First-principles data

- Ni₂PtSc₄Zn in R3̄m, no. 166: r2SCAN volume-normalized absorption cross section of a small nanosphere in water (400–700 nm) 22 μm²/μm³, volume-normalized absorption cross section of a small nanosphere in water (700–1350 nm) 8.3 μm²/μm³
- Ba₂Ga₃In₄Pd in P4̄m2, no. 115: r2SCAN volume-normalized absorption cross section of a small nanosphere in water (400–700 nm) 15 μm²/μm³, volume-normalized absorption cross section of a small nanosphere in water (700–1350 nm) 5.3 μm²/μm³
- CaGa₂La in P4/mmm, no. 123: r2SCAN volume-normalized absorption cross section of a small nanosphere in water (400–700 nm) 16 μm²/μm³, volume-normalized absorption cross section of a small nanosphere in water (700–1350 nm) 4.6 μm²/μm³
- Au₂Cu₅Rh in I4/mmm, no. 139: r2SCAN volume-normalized absorption cross section of a small nanosphere in water (400–700 nm) 18 μm²/μm³, volume-normalized absorption cross section of a small nanosphere in water (700–1350 nm) 3.0 μm²/μm³
- PtRh₂W in Ama2, no. 40: r2SCAN volume-normalized absorption cross section of a small nanosphere in water (400–700 nm) 5.8 μm²/μm³, volume-normalized absorption cross section of a small nanosphere in water (700–1350 nm) 2.8 μm²/μm³
- Au₂Sn₂Zn₃ in P6₃/mmc, no. 194: r2SCAN volume-normalized absorption cross section of a small nanosphere in water (400–700 nm) 11 μm²/μm³, volume-normalized absorption cross section of a small nanosphere in water (700–1350 nm) 3.5 μm²/μm³
- AgIr₂Y₂ in Immm, no. 71: r2SCAN volume-normalized absorption cross section of a small nanosphere in water (400–700 nm) 14 μm²/μm³, volume-normalized absorption cross section of a small nanosphere in water (700–1350 nm) 6.2 μm²/μm³
- AgBiSn₂ in R3̄m, no. 166: r2SCAN+rVV10 volume-normalized absorption cross section of a small nanosphere in water (400–700 nm) 8.8 μm²/μm³, volume-normalized absorption cross section of a small nanosphere in water (700–1350 nm) 1.3 μm²/μm³
- Heusler Cu₂InLu in Fm3̄m, no. 225: r2SCAN volume-normalized absorption cross section of a small nanosphere in water (400–700 nm) 17 μm²/μm³, volume-normalized absorption cross section of a small nanosphere in water (700–1350 nm) 6.1 μm²/μm³
- HfNiZr in Fddd, no. 70: r2SCAN volume-normalized absorption cross section of a small nanosphere in water (400–700 nm) 16 μm²/μm³, volume-normalized absorption cross section of a small nanosphere in water (700–1350 nm) 3.7 μm²/μm³
- NOSc₂ in C2/c, no. 15: r2SCAN volume-normalized absorption cross section of a small nanosphere in water (400–700 nm) 53 μm²/μm³, volume-normalized absorption cross section of a small nanosphere in water (700–1350 nm) 4.3 μm²/μm³
- RhRu₂ in Cm, no. 8: r2SCAN volume-normalized absorption cross section of a small nanosphere in water (400–700 nm) 5.7 μm²/μm³, volume-normalized absorption cross section of a small nanosphere in water (700–1350 nm) 2.3 μm²/μm³